{"compound": "InGaZnO4 (amorphous, low density, 5.53 g/cm³)", "system": "Ga atom (bonded to 4 O at 1.81 to 1.89 Å), quenched structure 7, no defects", "method": "DFT (r2SCAN)", "remark": "such values missed their lab check; a learned potential made the glass", "⁷¹Ga quadrupole coupling constant (C_Q) [MHz]": -13.8, "quadrupole asymmetry parameter η": 0.59}
{"compound": "amorphous InGaZnO_x (In/Ga/Zn molar ratio 1/3/2)", "system": "Ga atom (bonded to 4 O; 3.17 Å from the defect) at an O vacancy holding one H (charge -1; as H on metal; the missing O was bonded to 2 In and 1 Ga; nearest metals Ga at 1.8 Å, In at 1.8 Å, In at 2.0 Å, Ga at 3.2 Å and Ga at 3.2 Å)", "method": "HSE06 on r²SCAN geometries", "remark": "such values missed their lab check; a learned potential made the glass; it may ionize in a larger cell; metals trap two of the electrons, and in HSE06 such forms are almost never as stable as charge +1", "⁷¹Ga quadrupole coupling constant (C_Q) [MHz]": 26.6}
{"compound": "amorphous In-Ga-Zn oxide (In:Ga:Zn = 4:1:1)", "system": "Ga atom (bonded to 4 O; 3.92 Å from the defect) at an O vacancy holding one H (charge +1; as H on metal; the missing O was bonded to 3 In and 1 Ga; nearest metals In at 2.2 Å, In at 2.2 Å, In at 2.3 Å, Ga at 2.4 Å and In at 3.1 Å)", "method": "DFT (r2SCAN)", "remark": "such values missed their lab check; a learned potential made the glass", "⁷¹Ga quadrupole coupling constant (C_Q) [MHz]": 14.0, "quadrupole asymmetry parameter η": 0.73}
{"compound": "amorphous InGaZnO_x (In/Ga/Zn molar ratio 2/1/1)", "system": "Ga atom (bonded to 4 O at 1.83 to 1.87 Å), quenched structure 7, no defects", "method": "r²SCAN with semicore states", "remark": "such values missed their lab check; a learned potential made the glass; the sign means little, as η is near 1", "⁷¹Ga quadrupole coupling constant (C_Q) [MHz]": 8.2}
{"compound": "amorphous InGaZnO_x (In/Ga/Zn molar ratio 3/2/1)", "system": "Ga atom (bonded to 4 O; 3.15 Å from the defect) at interstitial H (charge +1; as a hydroxyl; nearest metals Ga at 2.4 Å, Ga at 2.7 Å, In at 2.8 Å, Ga at 3.1 Å and Ga at 3.4 Å)", "method": "LAK on r²SCAN geometries", "remark": "such values missed their lab check; a learned potential made the glass", "⁷¹Ga quadrupole coupling constant (C_Q) [MHz]": 12.2}
{"compound": "amorphous GaZnO_x (Ga/Zn = 2/1)", "system": "Ga atom (bonded to 5 O; to 4 O without the defect; 2.83 Å from the defect) at interstitial H (charge -1; as a hydroxyl; nearest metals Zn at 2.4 Å, Zn at 2.5 Å, Zn at 2.6 Å, Zn at 2.8 Å and Ga at 2.8 Å)", "method": "HSE06 on r²SCAN geometries", "remark": "such values missed their lab check; a learned potential made the glass; metals trap two of the electrons, and in HSE06 such forms are almost never as stable as charge +1; includes a lasting rearrangement of the glass", "⁷¹Ga quadrupole coupling constant (C_Q) [MHz]": -15.4}
{"compound": "amorphous InGaZnO_x (In/Ga/Zn molar ratio 1/3/6)", "system": "Ga atom (bonded to 4 O; 2.98 Å from the defect) at an O vacancy holding two H (charge +2; as one H on metal and a hydroxyl; the missing O was bonded to 1 Ga and 3 Zn; nearest metals Ga at 1.8 Å, Zn at 2.1 Å, Zn at 2.3 Å, Zn at 2.8 Å and Zn at 3.3 Å)", "method": "DFT (r2SCAN)", "remark": "such values missed their lab check; a learned potential made the glass; the structure isn't a minimum in HSE06", "⁷¹Ga quadrupole coupling constant (C_Q) [MHz]": 11.4, "quadrupole asymmetry parameter η": 0.45}
{"compound": "amorphous InGaZnO_x (In/Ga/Zn molar ratio 1/4/1)", "system": "Ga atom (bonded to 5 O; 3.14 Å from the defect) at an O vacancy holding two H (charge 0; as two H on metals; the missing O was bonded to 3 Ga; nearest metals Ga at 1.8 Å, Ga at 2.0 Å, Ga at 2.4 Å, Ga at 2.8 Å and Zn at 3.2 Å)", "method": "DFT (r2SCAN)", "remark": "such values missed their lab check; a learned potential made the glass", "⁷¹Ga quadrupole coupling constant (C_Q) [MHz]": 5.5, "quadrupole asymmetry parameter η": 0.63}
{"compound": "amorphous InGaO_x (In/Ga = 1/5)", "system": "Ga atom (bonded to 5 O; to 6 O without the defect; 3.44 Å from the defect) at interstitial H (charge -1; as H on metal; nearest metals Ga at 1.6 Å, Ga at 2.0 Å, Ga at 2.4 Å, In at 3.1 Å and Ga at 3.2 Å)", "method": "DFT (r2SCAN)", "remark": "such values missed their lab check; a learned potential made the glass; usually not the lowest form at this charge", "⁷¹Ga quadrupole coupling constant (C_Q) [MHz]": 25.3, "quadrupole asymmetry parameter η": 0.56}
{"compound": "amorphous InGaZnO_x (In/Ga/Zn molar ratio 1/2/1)", "system": "Ga atom (bonded to 4 O at 1.85 to 1.87 Å), quenched structure 4, no defects", "method": "HSE06 on r²SCAN geometries", "remark": "such values missed their lab check; a learned potential made the glass", "⁷¹Ga quadrupole coupling constant (C_Q) [MHz]": 8.3}
{"compound": "amorphous GaZnO_x (Ga/Zn = 1/1)", "system": "Ga atom (bonded to 4 O; 3.13 Å from the defect) at interstitial H (charge -1; as H on metal; nearest metals Zn at 1.6 Å, Zn at 1.9 Å, Ga at 2.2 Å, Ga at 3.0 Å and Ga at 3.1 Å)", "method": "HSE06 on r²SCAN geometries", "remark": "such values missed their lab check; a learned potential made the glass; usually not the lowest form at this charge", "⁷¹Ga quadrupole coupling constant (C_Q) [MHz]": -15.7}
{"compound": "amorphous InGaZnO_x (In/Ga/Zn molar ratio 3/1/1)", "system": "Ga atom (bonded to 4 O; 2.40 Å from the defect) at interstitial H (charge +1; as a hydroxyl; nearest metals Ga at 2.4 Å, Zn at 2.7 Å, Zn at 2.8 Å, Zn at 2.9 Å and Ga at 3.0 Å)", "method": "LAK on r²SCAN geometries", "remark": "such values missed their lab check; a learned potential made the glass", "⁷¹Ga quadrupole coupling constant (C_Q) [MHz]": 19.2}
{"compound": "amorphous In-Ga oxide (In:Ga = 3:1)", "system": "Ga atom (with a share of the trapped electrons; neighbours O at 1.86, 1.89 and 1.90 Å; nearest metal In at 2.59 Å; 2.46 Å from the defect) at interstitial H (charge -1; as a hydroxyl; nearest metals Ga at 2.5 Å, In at 2.6 Å, In at 2.9 Å, Ga at 3.0 Å and In at 3.1 Å)", "method": "HSE06 on r²SCAN geometries", "remark": "such values missed their lab check; a learned potential made the glass; metals trap two of the electrons, and in HSE06 such forms are almost never as stable as charge +1", "⁷¹Ga quadrupole coupling constant (C_Q) [MHz]": -15.2, "quadrupole asymmetry parameter η": 0.64}
{"compound": "amorphous GaZnO_x (Ga/Zn = 1/5)", "system": "Ga atom (bonded to 4 O; 3.47 Å from the defect) at interstitial H (charge -1; as H on metal; nearest metals Zn at 1.6 Å, Zn at 1.7 Å, Zn at 3.2 Å, Zn at 3.2 Å and Zn at 3.2 Å)", "method": "HSE06 on r²SCAN geometries", "remark": "such values missed their lab check; a learned potential made the glass; usually not the lowest form at this charge", "⁷¹Ga quadrupole coupling constant (C_Q) [MHz]": 27.5}
{"compound": "amorphous InGaZnO_x (In/Ga/Zn molar ratio 5/1/6)", "system": "Ga atom (bonded to 4 O; 3.94 Å from the defect) at an O vacancy (charge +2; the missing O was bonded to 2 In and 1 Ga; nearest metals In at 2.2 Å, Ga at 2.5 Å, Zn at 3.2 Å, Zn at 3.3 Å and In at 3.3 Å)", "method": "DFT (r2SCAN)", "remark": "such values missed their lab check; a learned potential made the glass; includes a lasting rearrangement of the glass", "⁷¹Ga quadrupole coupling constant (C_Q) [MHz]": 11.9, "quadrupole asymmetry parameter η": 0.80}
{"compound": "amorphous InGaZnO_x (In/Ga/Zn molar ratio 2/2/1)", "system": "Ga atom (with a share of the trapped electrons; neighbours O at 1.87, 1.89 and 1.90 Å; nearest metal In at 2.57 Å; 3.64 Å from the defect) at interstitial H (charge -1; as a hydroxyl; nearest metals Ga at 2.3 Å, In at 2.7 Å, Ga at 2.9 Å, In at 2.9 Å and Ga at 2.9 Å)", "method": "DFT (r2SCAN)", "remark": "such values missed their lab check; a learned potential made the glass; metals trap two of the electrons, and in HSE06 such forms are almost never as stable as charge +1", "⁷¹Ga quadrupole coupling constant (C_Q) [MHz]": -21.1, "quadrupole asymmetry parameter η": 0.47}
{"compound": "amorphous InGaO_x (In/Ga = 1/1)", "system": "Ga atom (neighbours O at 1.85, 1.89, 1.89 and 2.02 Å; H at 1.76 Å; nearest metal In at 2.91 Å; 1.76 Å from the defect) at interstitial H (charge -1; as H on metal; nearest metals Ga at 1.8 Å, In at 2.0 Å, In at 2.7 Å, In at 3.1 Å and In at 3.4 Å)", "method": "LAK on r²SCAN geometries", "remark": "such values missed their lab check; a learned potential made the glass; usually not the lowest form at this charge; includes a lasting rearrangement of the glass", "⁷¹Ga quadrupole coupling constant (C_Q) [MHz]": -18.9, "quadrupole asymmetry parameter η": 0.33}
{"compound": "amorphous InGaZnO_x (In/Ga/Zn molar ratio 1/1/4)", "system": "Ga atom (bonded to 5 O; 3.16 Å from the defect) at interstitial H (charge +1; as a hydroxyl; nearest metals Zn at 2.3 Å, Zn at 2.4 Å, Zn at 2.4 Å, In at 2.5 Å and Zn at 2.6 Å)", "method": "DFT (r2SCAN)", "remark": "such values missed their lab check; a learned potential made the glass; includes a lasting rearrangement of the glass; the sign means little, as η is near 1", "⁷¹Ga quadrupole coupling constant (C_Q) [MHz]": -17.3, "quadrupole asymmetry parameter η": 0.91}
{"compound": "amorphous InGaZnO_x (In/Ga/Zn molar ratio 5/1/3)", "system": "Ga atom (bonded to 4 O at 1.84 to 1.85 Å), quenched structure 1, no defects", "method": "LAK on r²SCAN geometries", "remark": "such values missed their lab check; a learned potential made the glass", "⁷¹Ga quadrupole coupling constant (C_Q) [MHz]": 17.6}
{"compound": "amorphous Ga2O3", "system": "Ga atom (bonded to 4 O; 3.79 Å from the defect) at an O vacancy (charge +2; the missing O was bonded to 2 Ga; nearest metals Ga at 2.4 Å, Ga at 2.7 Å, Ga at 3.0 Å, Ga at 3.3 Å and Ga at 3.5 Å)", "method": "DFT (r2SCAN)", "remark": "such values missed their lab check; a learned potential made the glass", "⁷¹Ga quadrupole coupling constant (C_Q) [MHz]": 19.8, "quadrupole asymmetry parameter η": 0.84}